DFT results

Crystal & Space group & Method & Remark & Result \\
\hline
In3Al2N3P2 & Cm & PET-OMAD-S (machine-learned potential) & - & G_VRH 48.00 GPa; aggregate Young's modulus Y (VRH) 125.5 GPa; Poisson's ratio ν_H in the Hill approximation 0.308; theoretical Vickers hardness (H_v, empirical model) 7.248 GPa; polycrystalline longitudinal sound velocity 5.863 km s⁻¹; polycrystalline transverse sound velocity 3.089 km s⁻¹ \\
B4P2AsSb & No. 156 & GFN1-xTB (tight binding) & - & G_VRH 117.3 GPa; aggregate Young's modulus Y (VRH) 279.8 GPa; c11 328.1 GPa; c12 73.06 GPa; c13 45.41 GPa; c33 379.5 GPa \\
Zr2InZn & P4/mmm & PET-OMAD-S (machine-learned potential) & - & G_VRH 45.45 GPa; aggregate Young's modulus Y (VRH) 118.4 GPa; c11 138.2 GPa; c12 75.42 GPa; c13 82.88 GPa; c33 139.5 GPa \\
Pb4O2F2IBr & No. 35 & SevenNet-0+D3(BJ) (machine-learned potential) & - & G_VRH 14.99 GPa; aggregate Young's modulus Y (VRH) 38.90 GPa; highest Γ-point phonon frequency of the simulation cell 413.1 cm-1; mixing enthalpy with respect to Cmme Pb2OFI and Cmme Pb2OFBr 3.249 meV atom⁻¹; Poisson's ratio ν_H in the Hill approximation 0.297; polycrystalline longitudinal sound velocity 2.533 km s⁻¹ \\
TiAgAl2 & No. 187 & PET-OMAD-S (machine-learned potential) & - & G_VRH 65.49 GPa; aggregate Young's modulus Y (VRH) 158.5 GPa; c11 150.2 GPa; c12 37.02 GPa; c13 66.62 GPa; c33 199.6 GPa \\
Sc2SiGeTe6 & No. 146 & MACE-MPA-0+D3(BJ) (machine-learned potential) & - & G_VRH 18.38 GPa; aggregate Young's modulus Y (VRH) 45.46 GPa; c11 72.45 GPa; c12 19.00 GPa; c13 10.73 GPa; c33 43.33 GPa \\
Zn4SSeTe2 & No. 156 & Stillinger-Weber (force field) & - & G_VRH 34.12 GPa; aggregate Young's modulus Y (VRH) 90.37 GPa; c11 152.9 GPa; c12 75.18 GPa; c13 53.06 GPa; c33 117.1 GPa \\
Ba2PBr & R-3m & DFT-PBEsol & - & G_VRH 17.29 GPa; aggregate Young's modulus Y (VRH) 44.03 GPa; c11 59.42 GPa; c12 19.42 GPa; c13 23.10 GPa \\
Co4AsP3SeS3 & No. 146 & PBE0-1/3 & - & G_VRH 135.3 GPa; aggregate Young's modulus Y (VRH) 310.4 GPa; c11 330.1 GPa; c12 59.80 GPa; c13 62.05 GPa; c33 292.5 GPa \\
InGaAl3N5 & No. 160 & PET-MAD-S 1.6 (machine-learned potential) & - & G_VRH 101.5 GPa; aggregate Young's modulus Y (VRH) 256.8 GPa; c11 343.3 GPa; c12 106.8 GPa; c13 81.63 GPa; c33 414.7 GPa \\
Ti2NbRuAl4 & No. 47 & SevenNet-0 (machine-learned potential) & doubtful: it relaxed to a cell whose proportions differ from the given one's by over 8% & G_VRH 25.39 GPa; aggregate Young's modulus Y (VRH) 71.94 GPa; Poisson's ratio ν_H in the Hill approximation 0.416; polycrystalline longitudinal sound velocity 5.823 km s⁻¹; polycrystalline transverse sound velocity 2.203 km s⁻¹; Debye temperature (elastic) 296.7 K \\
inverse perovskite Ba3PbO & No. 221 & DFT-PBEsol & - & G_VRH 26.67 GPa; aggregate Young's modulus Y (VRH) 65.42 GPa; c11 73.25 GPa; c12 23.17 GPa; c44 27.81 GPa; Poisson's ratio ν_H in the Hill approximation 0.227 \\
Cu2InGaO4 & P2/m & DFT-PBEsol & - & G_VRH 47.18 GPa; aggregate Young's modulus Y (VRH) 127.9 GPa; Poisson's ratio ν_H in the Hill approximation 0.356; polycrystalline longitudinal sound velocity 5.764 km s⁻¹; polycrystalline transverse sound velocity 2.726 km s⁻¹ \\
half-Heusler ScPtSn & - & PET-OMAD-S (machine-learned potential) & - & G_VRH 19.99 GPa; aggregate Young's modulus Y (VRH) 56.59 GPa; c11 146.6 GPa; c12 93.80 GPa; c44 16.58 GPa; Poisson's ratio ν_H in the Hill approximation 0.415 \\
NbAgCo3Ni & R3m & DFT-r2SCAN & doubtful & G_VRH 86.26 GPa; aggregate Young's modulus Y (VRH) 224.7 GPa; highest Γ-point phonon frequency of the simulation cell 375.4 cm-1; mixing enthalpy with respect to F-43m NbAgCo4 and F-43m NbAgNi4 8.309 meV atom⁻¹; Poisson's ratio ν_H in the Hill approximation 0.302; polycrystalline longitudinal sound velocity 5.671 km s⁻¹ \\
HfSi3C4 & Amm2 & PET-OMAD-S (machine-learned potential) & - & G_VRH 89.92 GPa; aggregate Young's modulus Y (VRH) 231.9 GPa; Poisson's ratio ν_H in the Hill approximation 0.290; polycrystalline longitudinal sound velocity 7.427 km s⁻¹; polycrystalline transverse sound velocity 4.040 km s⁻¹; Debye temperature (elastic) 590.9 K \\
Cd3ZnS3Te & No. 156 & DFT (LDA) & - & G_VRH 17.00 GPa; aggregate Young's modulus Y (VRH) 46.59 GPa; c11 80.70 GPa; c12 48.00 GPa; c13 43.51 GPa; c33 110.0 GPa \\
InGa3Al2Sb6 & No. 156 & DFT-PBEsol & - & G_VRH 26.61 GPa; aggregate Young's modulus Y (VRH) 67.73 GPa; c11 88.18 GPa; c12 34.58 GPa; c13 24.33 GPa; c33 104.0 GPa \\
SrCu4Ag & No. 216 & PET-MAD-S 1.6 (machine-learned potential) & - & G_VRH 25.81 GPa; aggregate Young's modulus Y (VRH) 69.23 GPa; c11 104.6 GPa; c12 56.68 GPa; c44 27.12 GPa; Poisson's ratio ν_H in the Hill approximation 0.341 \\
Mg3PCl3 & No. 221 & PET-OMAD-S (machine-learned potential) & - & G_VRH 40.06 GPa; aggregate Young's modulus Y (VRH) 95.79 GPa; c11 112.0 GPa; c12 22.70 GPa; c44 37.27 GPa; Poisson's ratio ν_H in the Hill approximation 0.196 \\
Ra3CaO4 & No. 65 & DFT-PBEsol & - & G_VRH 32.62 GPa; aggregate Young's modulus Y (VRH) 85.11 GPa; Poisson's ratio ν_H in the Hill approximation 0.304; polycrystalline longitudinal sound velocity 3.828 km s⁻¹; polycrystalline transverse sound velocity 2.030 km s⁻¹ \\
Sc5YN6 & P2/m & DFT-PBEsol & - & G_VRH 154.6 GPa; aggregate Young's modulus Y (VRH) 369.7 GPa; Poisson's ratio ν_H in the Hill approximation 0.196; polycrystalline longitudinal sound velocity 9.327 km s⁻¹; polycrystalline transverse sound velocity 5.736 km s⁻¹; Debye temperature (elastic) 829.8 K \\
LaZn3Ga & No. 107 & PET-OMat-S (machine-learned potential) & - & G_VRH 35.73 GPa; aggregate Young's modulus Y (VRH) 91.04 GPa; c11 122.0 GPa; c12 26.71 GPa; c13 53.70 GPa; c33 91.73 GPa \\
Hg4Se3Te & No. 8 & DFT-PBEsol & - & G_VRH 13.39 GPa; aggregate Young's modulus Y (VRH) 36.64 GPa; Poisson's ratio ν_H in the Hill approximation 0.369; polycrystalline longitudinal sound velocity 2.833 km s⁻¹; polycrystalline transverse sound velocity 1.292 km s⁻¹; Debye temperature (elastic) 139.2 K \\